First-principles data

Calculations on CaGa4 [I4/mmm] with HSE06 yield a density of states within about 0.2 eV of the Fermi energy of 0.180 states/eV per atom. With HISS+SOC, we obtain for Pd4CuGaAs [P4/mmm] (remark: doubtful) a density of states within about 0.2 eV of the Fermi energy of 0.398 states/eV per atom. With rMS-RPBEl, we obtain for NbMoCN [R3m, No. 160] (5 GPa) a density of states within about 0.2 eV of the Fermi energy of 0.367 states/eV per atom and a ⟨vF⟩ of 5.502 10⁵ m/s. Calculations on BaAgAl6 [P4/mmm] with PBEsol yield a density of states within about 0.2 eV of the Fermi energy of 0.291 states/eV per atom, a GH of 34.28 GPa, a VRH Young's modulus of 87.38 GPa, a single-crystal elastic constant C11 of 108.8 GPa, a single-crystal elastic constant C12 of 24.56 GPa and a single-crystal elastic constant C13 of 49.36 GPa. With AM05, we obtain for Nb4CN [Cmmm, No. 65] (fixed Hf4CN cell) a density of states within about 0.2 eV of the Fermi energy of 0.742 states/eV per atom. Calculations on TaPt2 [Cmcm] (+3% shear strain between [001] and [100]) with optB86b-vdW yield a density of states within about 0.2 eV of the Fermi energy of 0.406 states/eV per atom. With HSE06, we obtain for Sc2GeTe [P63/mmc, No. 194] (ε_[11-20] = +3.6%, uniaxial) a density of states within about 0.2 eV of the Fermi energy of 0.113 states/eV per atom, an E_strain of 9.136 meV per atom and a longitudinal stress in uniaxial tension (+) or compression (−) of 3.499 GPa. Calculations on Mg4CuGa [I422, No. 97] with MS-B86bl yield a density of states within about 0.2 eV of the Fermi energy of 0.386 states/eV per atom. With r2SCAN, we obtain for WRu [R3, No. 146] (fixed WMo cell) a density of states within about 0.2 eV of the Fermi energy of 0.920 states/eV per atom. With AM05, we obtain for WCo3Al2 [P4/mmm] (-0.75% biaxial strain in the (001) plane) a density of states within about 0.2 eV of the Fermi energy of 0.470 states/eV per atom, an E_strain of 1.645 meV per atom and an average in-plane normal stress (+ tensile, − compressive) of -3.012 GPa. Calculations on YAuAgMg [F-43m, No. 216] with WC yield a density of states within about 0.2 eV of the Fermi energy of 0.635 states/eV per atom and a ⟨vF⟩ of 5.821 10⁵ m/s. With r²SCAN-L, we obtain for Hf3ZrCN3 [Pmm2, No. 25] (remark: doubtful: the k-mesh, or the interpolation on it, may be too coarse) a density of states within about 0.2 eV of the Fermi energy of 0.294 states/eV per atom. Calculations on ScMo5 [C2/m, No. 12] (12 GPa) with OFR2 yield a density of states within about 0.2 eV of the Fermi energy of 0.644 states/eV per atom. With r2SCAN, we obtain for Hf3TaN [Pm-3m, No. 221] a density of states within about 0.2 eV of the Fermi energy of 0.505 states/eV per atom, a GH of 105.8 GPa, a VRH Young's modulus of 265.4 GPa, a single-crystal elastic constant C11 of 292.7 GPa, a single-crystal elastic constant C12 of 124.0 GPa and a single-crystal elastic constant C44 of 123.1 GPa. With r²SCAN+SOC, we obtain for LaRuNi [Imma] a density of states within about 0.2 eV of the Fermi energy of 0.730 states/eV per atom. Calculations on SnCd4Se2Te3 [R3m, No. 160] with PBEsol yield a density of states within about 0.2 eV of the Fermi energy of 0.139 states/eV per atom. With PBEsol, we obtain for B19 TiPd [Pmma] a density of states within about 0.2 eV of the Fermi energy of 1.184 states/eV per atom and a ⟨vF⟩ of 2.954 10⁵ m/s. Calculations on InAuNiSn [P3m1] (+1.5% biaxial strain in the (11-20) plane) with HSEsol+SOC yield a density of states within about 0.2 eV of the Fermi energy of 0.388 states/eV per atom, a ⟨vF⟩ of 9.687 10⁵ m/s and an average in-plane normal stress (+ tensile, − compressive) of 1.925 GPa. With MS1, we obtain for SrPd2SiAs [I4mm, No. 107] (fixed SrPd2SiP cell) a density of states within about 0.2 eV of the Fermi energy of 0.432 states/eV per atom. Calculations on SrCa2LaNi [P4/mmm, No. 123] (-2.25% (100) biaxial strain) with r²SCAN+rVV10 yield a density of states within about 0.2 eV of the Fermi energy of 0.718 states/eV per atom. With r2SCAN, we obtain for Sc4As3Se [Cmmm, No. 65] a density of states within about 0.2 eV of the Fermi energy of 0.243 states/eV per atom. Calculations on Ga2InSb2 [P-3m1, No. 164] with OFR2 yield a density of states within about 0.2 eV of the Fermi energy of 0.384 states/eV per atom. With PBEsol+SOC, we obtain for Ta3Rh [Fm-3m, No. 225] a density of states within about 0.2 eV of the Fermi energy of 0.547 states/eV per atom. Calculations on RhCuAl2 [P4/mmm, No. 123] with optPBE-vdW yield a density of states within about 0.2 eV of the Fermi energy of 0.368 states/eV per atom and a ⟨vF⟩ of 7.001 10⁵ m/s. Calculations on LaGe2 [R-3m, No. 166] with SCAN yield a density of states within about 0.2 eV of the Fermi energy of 0.578 states/eV per atom and a ⟨vF⟩ of 4.747 10⁵ m/s. Calculations on SrIrCuZn [R3m, No. 160] (ε_[1-100] = -1.5%, uniaxial) with mBEEF yield a density of states within about 0.2 eV of the Fermi energy of 0.418 states/eV per atom and a ⟨vF⟩ of 5.010 10⁵ m/s. With LDA (VWN), we obtain for Nb4AlC2As [P-6m2, No. 187] a density of states within about 0.2 eV of the Fermi energy of 0.380 states/eV per atom. With r2SCAN, we obtain for CaAgYZn [P4mm, No. 99] (remark: doubtful) a density of states within about 0.2 eV of the Fermi energy of 0.567 states/eV per atom. With WC, we obtain for Cd3HgO4 [Pm-3m, No. 221] a density of states within about 0.2 eV of the Fermi energy of 0.121 states/eV per atom. With optB86b-vdW+SOC, we obtain for BaMn2PAs [I4mm, No. 107] a density of states within about 0.2 eV of the Fermi energy of 0.626 states/eV per atom, a maximum site-projected spin moment of 1.570 μ_B and a maximum absolute m_orb over all atomic sites of 0.030 μ_B. With LDA, we obtain for CuNi4Zn5 [P4/mmm, No. 123] a density of states within about 0.2 eV of the Fermi energy of 0.338 states/eV per atom. With WC, we obtain for Na2AgInSe2 [P-6m2, No. 187] (fixed Na2AgAuSe2 cell) a density of states within about 0.2 eV of the Fermi energy of 0.276 states/eV per atom.